Computed values

formula; space group; functional; result; experiment
calcium chromite (CaCr2O4); Cmcm, no. 63; r²SCAN+U; density 4.79 g/cc; CaCr2O4 (phase not stated): density = 4.8 g/cm³ (pycnometry)
SrTl; Pm-3m; r²SCAN; "density 7.22 g/cc; energy above the convex hull of competing phases -59 meV atom⁻¹; cohesive energy 2.46 eV/atom; D(EF) 0.52 per eV per atom"; -
Ag2K5Se2Cl3; P-3m1, no. 164; rev-vdW-DF2; "density 3.21 g/cc; energy above the convex hull of competing phases 4 meV atom⁻¹"; -
Zr4NiPt; I422; r²SCAN; "density 8.85 g/cc; energy above the convex hull of competing phases -4 meV atom⁻¹; cohesive energy 6.08 eV/atom; D(EF) 1.01 per eV per atom"; -
Ag4Ni5O10 (silver nickel oxide); P3m1, no. 156; r²SCAN; "density 7.14 g/cc; energy above the convex hull of competing phases 42 meV atom⁻¹; cohesive energy 4.10 eV/atom; D(EF) 0.45 per eV per atom"; -
Cu3Sn; Pm-3m; r²SCAN; "density 9.15 g/cc; energy above the convex hull of competing phases 74 meV atom⁻¹; cohesive energy 3.66 eV/atom; D(EF) 0.27 per eV per atom"; Cu3Sn (phase not stated): density = 8.9 g/cm³ (298 K)
PrRe2B6 (praseodymium rhenium boride); Immm, no. 71; PBE; "density 10.20 g/cc; energy above the convex hull of competing phases 95 meV atom⁻¹; D(EF) 0.34 per eV per atom"; -
Ba2CoO4 (barium cobalt oxide); Cmcm, no. 63; r²SCAN; "density 5.15 g/cc; cohesive energy 5.09 eV/atom"; -
gold(III) phosphate (AuPO4); C2/c, no. 15; r²SCAN; "density 5.70 g/cc; energy above the convex hull of competing phases -123 meV atom⁻¹; cohesive energy 4.46 eV/atom"; -
Li2MgCl4; I-42m; r²SCAN+rVV10; "density 1.86 g/cc; energy above the convex hull of competing phases 70 meV atom⁻¹; cohesive energy 3.57 eV/atom"; -
Cu3AgSiS4; P-43m, no. 215; PBE; "density 4.70 g/cc; energy above the convex hull of competing phases 164 meV atom⁻¹; cohesive energy 3.53 eV/atom; D(EF) 0.08 per eV per atom"; -
CrMnSbO6; P-42_1m, no. 113; r²SCAN; "density 5.84 g/cc; energy above the convex hull of competing phases 19 meV atom⁻¹; cohesive energy 4.88 eV/atom; D(EF) 0.08 per eV per atom"; -
SrEuC2O6; Pm, no. 6; r²SCAN+rVV10; "density 4.62 g/cc; energy above the convex hull of competing phases 21 meV atom⁻¹; cohesive energy 6.14 eV/atom"; -
diiron silicide (Fe2Si); P-3m1, no. 164; r²SCAN; "density 7.33 g/cc; cohesive energy 4.87 eV/atom; D(EF) 0.27 per eV per atom"; Fe2Si (phase not stated): density = 7 g/cm³
RbCaBrCl2; P4mm; r²SCAN+rVV10; "density 2.84 g/cc; energy above the convex hull of competing phases 28 meV atom⁻¹; cohesive energy 3.91 eV/atom"; -
Ni4FeO5 (nickel iron oxide); C2/m, no. 12; r²SCAN+U; "density 6.58 g/cc; energy above the convex hull of competing phases 32 meV atom⁻¹"; -
KSiF5·H2O; Cm, no. 8; r²SCAN+rVV10; "density 2.77 g/cc; energy above the convex hull of competing phases 2 meV atom⁻¹; cohesive energy 4.51 eV/atom"; -
FeCoP (iron cobalt phosphide); F-43m, no. 216; r²SCAN; "density 6.96 g/cc; cohesive energy 4.52 eV/atom; D(EF) 0.737 per eV per atom"; -
Rb2NiFeO4 (rubidium nickel iron oxide); I-4, no. 82; PBE; "density 4.29 g/cc; energy above the convex hull of competing phases 41 meV atom⁻¹; cohesive energy 4.24 eV/atom"; -
Na2Nb3B12; C2/m; PBE; "density 4.54 g/cc; cohesive energy 6.14 eV/atom; D(EF) 0.09 per eV per atom"; -
RbFeTe2 (rubidium iron telluride); I4/mcm, no. 140; PBE; "density 4.89 g/cc; cohesive energy 3.00 eV/atom"; -
TlSc2F7 (thallium scandium fluoride); Cmmm, no. 65; r²SCAN+rVV10; "density 5.01 g/cc; energy above the convex hull of competing phases -27 meV atom⁻¹; cohesive energy 5.55 eV/atom"; -
Ba4MnNbO8 (barium manganese niobium oxide); Cmmm, no. 65; r²SCAN+U; "density 6.17 g/cc; energy above the convex hull of competing phases -42 meV atom⁻¹"; -
K3LaAs2O8; P2_1, no. 4; r²SCAN; "density 3.98 g/cc; energy above the convex hull of competing phases -38 meV atom⁻¹; cohesive energy 4.73 eV/atom"; -
Fe12Sn3Sb; P-6m2; r²SCAN; "density 8.38 g/cc; energy above the convex hull of competing phases 69 meV atom⁻¹; cohesive energy 4.20 eV/atom; D(EF) 0.61 per eV per atom"; -
Ir2VAl; Fm-3m; PBE; "density 13.61 g/cc; cohesive energy 6.44 eV/atom; D(EF) 1.11 per eV per atom"; -
MnRhSi; P-62m; r²SCAN; "density 7.45 g/cc; energy above the convex hull of competing phases -81 meV atom⁻¹; cohesive energy 5.17 eV/atom; D(EF) 0.25 per eV per atom"; -
CuCo3Os4O12; Im-3; r²SCAN; "density 9.64 g/cc; energy above the convex hull of competing phases 208 meV atom⁻¹; cohesive energy 5.15 eV/atom; D(EF) 0.22 per eV per atom"; -
EuPtAs; I41md; r²SCAN; "density 10.52 g/cc; energy above the convex hull of competing phases -102 meV atom⁻¹; cohesive energy 4.82 eV/atom; D(EF) 0.78 per eV per atom"; -
YAlC (yttrium aluminum carbide); Cmcm, no. 63; r²SCAN; "density 4.32 g/cc; energy above the convex hull of competing phases -4 meV atom⁻¹; cohesive energy 5.62 eV/atom; D(EF) 0.12 per eV per atom"; -
SnIrS (tin iridium sulfide); P2_1/c, no. 14; PBEsol; density 10.24 g/cc; -
Co2WCl7 (cobalt tungsten chloride); P2/c, no. 13; r²SCAN+U+rVV10; density 3.49 g/cc; -